Computed values

ordered Sn₀.₅Ge₀.₅ (R3̄m), (0001) slab, 14.1 Å film, hydrogen-capped by PBE+D3 -> WF 4.47 eV
CoCu₃ (Pm3̄m) by RPBE (remark: doubtful) -> DOS within ~0.4 eV of E_F 1.028 states/eV per atom, spin polarization ratio near the Fermi energy -69.91 %
PbSnS₂ (C2/m), (1 0 0) slab, 20.6 Å film by r2SCAN+rVV10 -> ionization potential (IP) 4.30 eV
Co₃Pd (Pmm2) by RPBE -> DOS within ~0.4 eV of E_F 0.851 states/eV per atom, spin polarization ratio near the Fermi energy -63.52 %, maximum spin magnetic moment on a single atom 1.800 μB
TiCrSe₂ (P3̄m1), (101̄0) slab, 9.5 Å film by GGA-PBE -> ⟨d_NN⟩ 2.549 Å, slab thickness between the outermost nuclei 8.450 Å, min. internuclear distance 2.442 Å
ZrTiN2 (R-3m) by GGA-PBE -> a 3.135 Å, unit cell dimension c 30.64 Å
InAlNSb (R3m), (112̄0) slab, 7.7 Å film by DFT-LDA (remark: doubtful: the gap is so narrow that the bands may be crossed or inverted) -> calculated band gap 0.04 eV
ordered In₀.₅Ga₀.₅Se (Cm), freestanding sheet, 2 layers by r²SCAN -> m_e* 0.16 m_0
diamond cubic silicon, (0 0 1) slab, 10.9 Å film, hydrogen-capped by vdW-DF-cx -> electron affinity χ 3.88 eV
chalcopyrite CuGaSe2 (I-42d), (110) surface, 11.9 Å film by SCAN -> ionization potential (IP) 5.30 eV
Y₂Pd₂Pb (P4/mbm) by rev-vdW-DF2 (remark: doubtful: it includes the strain energy of another functional's geometry) -> formation enthalpy -0.86 eV/atom
Ti₃CN₂ (P3̄m1), (101̄0) slab, 5.2 Å film by DFT-LDA -> WF 4.07 eV
Hg2PBr (R3m), sheet, 1 layer by PBE+D4 -> cleavage energy E_cl 0.29 J m-2
RuCoSi (P6̄2m), substitutional Ni impurity at the Ru site, 11.1% Ni by GGA-PBEsol -> DOS within ~0.4 eV of E_F 1.066 states/eV per atom, spin polarization ratio near the Fermi energy -25.90 %, maximum spin magnetic moment on a single atom 1.215 μB
In₂GaAlN₄ (Pm) by GGA-PBEsol -> highest Gamma-point phonon wavenumber of the calculated cell 681.7 cm⁻¹, mixing energy relative to Ga₃AlN₄ and In₃AlN₄ in the Pm structure -1.629 meV per atom
Fe₂CoNi₂ (I4mm) by MEAM (force field) -> C44 85.82 GPa, ν (Hill average) 0.334, polycrystalline P-wave velocity 5.802 km/s, aggregate shear-wave velocity V_S 2.898 km/s, Θ_D (elastic) 430.1 K
zinc-blende AlAs (F-43m), (110) surface, 8.0 Å film by MACE-MPA-0 (machine-learned potential) -> surface formation energy 0.65 J m-2
BaCu₂O₂ (I4₁/amd) by PBE+U -> m_e* 0.37 m_0
Sc₄C₃N (Pm3̄m), neutral C self-interstitial, 32-atom cell by GGA-PBEsol -> largest displacement magnitude among host-lattice atoms 0.499 Å
Ge2SeS, sheet by HSEsol -> calculated band gap 1.55 eV
CoAuAs2S2 (P21), (100) surface, 11.8 Å film by MACE-MPA-0 (machine-learned potential) -> surface formation energy 0.59 J m-2
In2AlGaO6 (R3) by HSE -> calculated band gap 3.67 eV
In₂AlSb₃ (I4̄m2), substitutional Te impurity at the Sb site (next to 4 In), 1 in 15 by AM05 -> calculated electronic gap between occupied and empty levels 0.000 eV
Cu₃In₂AlO₆ (C2/m) by GGA-PBE -> G_H 45.69 GPa, E_Hill 123.4 GPa, ν (Hill average) 0.350, polycrystalline P-wave velocity 5.805 km/s, aggregate shear-wave velocity V_S 2.785 km/s
BeZnSe₂ (I4̄2d) by PET-MAD-S 1.6 (machine-learned potential) -> average volume per atom 19.7 Å³ per atom
AuInTe₂ (R3m) by GGA-PBEsol -> DOS within ~0.2 eV of E_F 0.222 states/eV per atom, avg. Fermi velocity v_F 4.425 10⁵ m/s
As2Sb2SeTe5 (Cm), P substituting for Te (site 3 of 5), 1 in 15 by GGA-PBE (remark: doubtful) -> net magnetic moment of the simulation cell (spin only) 0.297 μB, maximum spin magnetic moment on a single atom 0.019 μB
wurtzite indium nitride by PBE+D4 (remark: doubtful: it includes the strain energy of another functional's geometry) -> formation enthalpy -0.03 eV/atom [measured: formation enthalpy = -4.1 kcal/mol (298.15 K)]
TaMo (Cmmm), neutral Ta vacancy, 32-atom cell by r2SCAN+SOC -> DOS within ~0.4 eV of E_F 0.713 states/eV per atom
In₂GaAl₃N₆ (P31m), substitutional Ge impurity at the In site, 1 in 6 by MACE-MPA-0+D3(BJ) (machine-learned potential) -> ΔE_sub -0.92 eV
MgHgSeTe (R3m), (11-20) surface, 8.9 Å film by r²SCAN -> ionization potential (IP) 5.72 eV
cubic barium chloride (Fm3̄m), (1 1 1) slab, 4.3 Å film by GGA-PBE -> ⟨d_NN⟩ 3.218 Å, slab thickness between the outermost nuclei 2.239 Å, min. internuclear distance 3.218 Å